First-principles data

When Cu3 O4 P1 [P4̄3n] is calculated with r2SCAN+U, the net magnetic moment is 0.0 μB per atom.

We ran the study of a defect in DD-RSH-CAM (with r2SCAN's lattice and size correction) on interstitial H in In2S3 [I41/amd] and found that its formation energy of interstitial H⁺ at the valence-band top, from H2 gas, by DD-RSH-CAM is -0.98 eV.

When Ba1 Bi2 O6 [P3̄1m] is calculated with vdW-DF-cx, the density is 6.88 g/cm³.

We ran r2SCAN on N1 Nb4 O3 [Pm3̄n] and found that its bulk modulus is 263 GPa.